| Crystal | Space group | System | Theory | Remark | Result |
|---|---|---|---|---|---|
| Ba₂TmCu₃O₆ | P4/mmm | (102) slab, a half-occupied layer of Tm termination above O, from the bulk band edges | r²SCAN | 4f levels left out | VBM depth below vacuum 3.8 eV |
| LaCuOS | P4/nmm | (102) slab, CuO termination above LaS | r²SCAN | - | occupied surface-state level above the bulk VBM 0.27 eV; scalar surface stress ½ Tr f (positive if tensile) 1.5 N/m |
| KZn₄P₃ | R-3m | neutral K vacancy, K-rich | r²SCAN | - | formation energy before geometry optimization 1.96 eV |
| α-TiCr₂ | - | (311) slab, a half-occupied layer of Cr termination above Ti | r²SCAN | - | change in distance of the outermost Cr atoms from the slab midplane on relaxation -0.21 Å |
| Al₂SiTe | I-42d | (101) slab, a half-occupied layer of Al termination above Te | r2SCAN+rVV10 | - | occupied surface-state level above the bulk VBM 0.31 eV; lowest empty surface level below the bottom of the conduction band 0.26 eV; scalar surface stress ½ Tr f (positive if tensile) 2.2 N/m |
| CdMoTeO₆ | P-42₁m | substitutional F on the O site, site 4e at 0.18 0.68 0.43, in the growth that favours it most | r2SCAN+rVV10 with HSE06 band edges | further charges may be stable | formation energy (charge +1, Fermi level at VBM) -2.07 eV; formation energy (charge 0, Fermi level at VBM) 0.89 eV |
| CuNbS₃ | Pnma | substitutional W on the Nb site, in the growth that favours it most | r2SCAN with HSE06 band edges | further charges may be stable | formation energy (charge +1, Fermi level at VBM) 0.09 eV; formation energy (charge -1, Fermi level at VBM) 1.86 eV |
| Ac₃Si₂S₈I | C2/c | - | r2SCAN+rVV10 | - | average volume per atom 26 Å³/atom |